LiNbO3-type ZnTiO3 (R3c), As substituting for O, 1 in 24 by HSE06 hybrid DFT => calculated widest DOS gap near the Fermi level E_F 1.545 eV, calculated highest occupied to lowest unoccupied eigenvalue gap 1.545 eV, M_tot per cell 1 μ_B, max. atomic spin moment m_s 0.351 μ_B; vs observed: undoped ZnTiO3 (R-3): band gap = 3.06 eV